## aqueous cleavage of the Si-O bond of SiF2-O in the ring SiF2O(SiH2O) (a cluster model of strained SiO2) by water, 3 further explicit waters, in pure water, associative path
r2SCAN-D4/SMD//B3LYP-D4 results
remark: this method missed its lab check; the change with temperature is unreliable; rough, as its top isn't a saddle
log10 of the per-bond transition state theory rate in s⁻¹ at 80 °C in pure H2O: 8.4
log10 of the per-bond transition state theory rate in s⁻¹ at 160 °C in pure H2O: 8.1

## O vacancy in amorphous In–Ga–O with a cation ratio In:Ga of 1:2, Fermi level at the conduction band minimum, against ½O2
r2SCAN results
remark: a learned potential made the glass; not checked against measurements
SD of E_form over sites (charge state +2): 0.79 eV

## layered hexagonal (held flat) GaN with Be on 16.7% of the cation sites and Sn on 16.7% of the cation sites, stress-free, one quasi-random Ga32Be8Sn8N48 cell
LDA results
remark: not checked against measurements
energy referenced to the wurtzite polymorph: 397.5 meV per formula unit

## bare Ir(111), surface Ir atom (bonded to 9 Ir, and to Si of the adsorbate; 0.1 Å above the adsorbate-free surface's top heavy atom; one of 3 alike) beside reacted SiCl2 (split into ClSi (on Ir) and Cl (on Ir)), coverage 0.98 per nm²
RPBE ΔSCF on r2SCAN+rVV10 geometries results
remark: its lab check passed, but had no case like this; other products may be lower
Ir 4f7/2 core-level binding energy relative to E_F (calibrated against one experimental peak): 60.40 eV
iridium 4f7/2 core-electron binding energy shift (ΔCEBE) from the same level in the substrate: -0.41 eV

## amorphous In-Ga-Zn-O (In:Ga:Zn = 2:2:1), O atom (bonded to 1 In, 2 Ga and 1 Zn at 1.93 to 2.43 Å), defect-free, quenched sample 5
HSE06 on r2SCAN geometries results
remark: such values missed their lab check; a learned potential made the glass
NQCC C_Q for ¹⁷O: 3.01 MHz

## bare Cu(111), O atom (bonded to H and C; donating an H bond to O) of intact adsorbed acetylacetone (enol), coverage 1.14 per nm²
r2SCAN ΔSCF on r2SCAN+rVV10 geometries results
remark: not checked against measurements
core-level O 1s binding-energy shift (relative to O bonded to H and C in gaseous Hacac, after adding the adsorbate-free surface's work function): -0.89 eV
initial-state part of the O 1s shift (relative to O bonded to H and C in gaseous Hacac, after adding the adsorbate-free surface's work function): 1.54 eV
final-state (screening) part of the O 1s shift (relative to O bonded to H and C in gaseous Hacac, after adding the adsorbate-free surface's work function): -2.43 eV

## uncovered (100) face of Si0.5Ge0.5, reconstructed into asymmetric dimers with primitive (2×2) periodicity, C atom (in C4H10Al; bonded to 3 H and C; one of 2 alike) of reacted AlEt3 (split into C4H10Al (on Ge) and C2H5 (on Si)), coverage 0.82 per nm²
r2SCAN ΔSCF on r2SCAN+rVV10 geometries results
remark: not checked against measurements; one random arrangement of the alloy; other products may be lower
C 1s binding energy shift relative to C bonded to 3 H and C in gas-phase AlEt3: -0.93 eV
initial-state part of the C 1s shift (relative to C bonded to 3 H and C in gaseous AlEt3): 0.82 eV
final-state (screening) part of the C 1s shift (relative to C bonded to 3 H and C in gaseous AlEt3): -1.75 eV

## wurtzite GaN co-doped with Be (16.7% of cation sites) and Ti (16.7% of cation sites), stress-free, one quasi-random Ga32Be8Ti8N48 cell, single domain
HSE06 results
remark: not checked against measurements
C11: 329 GPa
C12: 130 GPa
C13: 110 GPa
C33: 316 GPa
C44: 93 GPa

## the 180° domain wall on (21-30) in wurtzite MgSe, an IDB* with a kink every 2½ cells, whose step moves those kinks, at -3% biaxial strain across the polar axis
r2SCAN+rVV10 results
mean bond distance around Mg atoms in the domain interior: 2.540 Å
⟨d(Mg)⟩ at the DW: 2.533 Å
avg. Mg bond length, DW migration TS: 2.527 Å

## isolated slab with 8 metal-atom layers built from bulk ferroelectric Pca21 HfO2 in the (011) orientation, polar axis c, with 1 × (O replaced by N on the positive face and O replaced by F on the negative face) per 37 Å² cell
one-shot HSE06 on r2SCAN+rVV10 orbitals and geometries results
remark: not checked against measurements
surface energy per unit area (mean of both faces, relative to the crystal and free HF and NH3 and H2O at 0 K): 1.71 J/m^2
energy relative to the bulk monoclinic (P21/c) phase and free HF and NH3 and H2O at 0 K: 566.4 meV per cation
relative energy of the parent bulk polymorph, referenced to bulk monoclinic P21/c: 71.9 meV per cation

## CH3-terminated amorphous SiO2 (4.1 Si-CH3 nm⁻²), Zr atom (bonded to 4 Cl, and to 2 O of the surface) of intact adsorbed ZrCl4, coverage 0.69 per nm²
HSE06 ΔSCF on r2SCAN+rVV10 geometries results
remark: not checked against measurements; one small patch, and a learned potential made the glass; at best metastable, as a reacted form is lower; less sure for a transition metal in a compound
ΔBE(Zr 3d5/2) vs. gas-phase ZrCl4 (reference Zr bonded to 4 Cl): -1.94 eV

## interstitial hydrogen in amorphous InGaZnO4 quenched at 270 K/ps
DD-PBE0 results
remark: a learned potential made the glass; not checked against measurements; some of its traps are shallow in r2SCAN, and may ionise in a larger cell
site-to-site standard deviation of the energy difference between the OH configuration with two adjacent trapped electrons and the hydride configuration (q = -1): 0.42 eV

## rupture of the Si–N linkage upon OH⁻ attack on Si(NH2)F2–NH2 (a molecular model of silicon nitride) in aqueous media, 3 further explicit waters, etchant at 1 mol/L, associative path
ωB97M-V/SMD//B3LYP-D4 results
remark: this method missed its lab check; ωB97M-V's Si-N barriers are far below those from measured etch rates
free energy of activation ΔG_act (25 °C, max. rise from reactants or any prior minimum): 42.3 kJ/mol
log10 of the Eyring rate constant per bond (s⁻¹) at 25 °C and 1 M etchant: 5.4
log k_2 (Eyring, per bond, k_2 in M⁻¹ s⁻¹, 25 °C, infinite dilution): 5.4

## single gas-phase pair of neutral Nb and Tl atoms, lowest electronic state found
scalar-relativistic r2SCAN results
energy of the next electron configuration found above the lowest at 0.35 Å separation: 0.39 eV
energy of the next electron configuration found above the lowest at 0.4 Å separation: 0.64 eV
energy of the next electron configuration found above the lowest at 0.45 Å separation: 0.11 eV
energy of the next electron configuration found above the lowest at 0.5 Å separation: 0.26 eV
energy of the next electron configuration found above the lowest at 0.6 Å separation: 0.12 eV
energy of the next electron configuration found above the lowest at 0.7 Å separation: 0.06 eV

## clean NiSi(010) (Pnma setting, b the shortest axis), B atom (in BF2; bonded to 2 F, and to Si of the surface) of reacted BF3 (split into BF2 (on Si) and F (on Si)), coverage 0.89 per nm²
RPBE ΔSCF on r2SCAN+rVV10 geometries results
remark: not checked against measurements; the thin slab distorts; the surface is metastable, as it has a lower form; other products may be lower
XPS chemical shift of B 1s vs. B bonded to 3 F in BF3(g) (adsorbate-free surface work function added): -6.41 eV

## gas-phase reaction Ga(SH)⁻ → Ga⁻ + SH
ωB97M-V//ωB97X-D3(BJ) results
remark: not checked against measurements; an atom's spin-orbit lowering may be too small
0 K dissociation energy: 3.59 eV